Computed values

MgZn14Ga in Amm2, #38 by r2SCAN → 3d-projected electron count per Zn site in the occupied bands 10, centroid of the occupied Zn 3d PDOS (EF = 0) -7.98 eV, 4s-projected electron count per Ga site in the occupied bands 1.7, centroid of the occupied Ga 4s PDOS (EF = 0) -6.79 eV, 4p-projected electron count per Ga site in the occupied bands 3.5, centroid of the occupied Ga 4p PDOS (EF = 0) -3.92 eV
LaYCo2Ge4 in Amm2, #38 by r2SCAN → mean Bader charge on lanthanum atoms 1.49 e, mean Bader charge on yttrium atoms 1.72 e, mean Bader charge on cobalt atoms -0.46 e, mean Bader charge on germanium atoms -0.57 e
RbSeS4 in P-1, #2 by r2SCAN+rVV10 → mean Bader basin volume V_Bader of Rb 28.0 Å^3, mean Bader basin volume V_Bader of Se 29.5 Å^3, mean Bader basin volume V_Bader of S 27.4 Å^3
RbCoF4 in P-1, #2 by r2SCAN+U → C45 0.4 GPa, C46 -1.1 GPa, C56 -4.4 GPa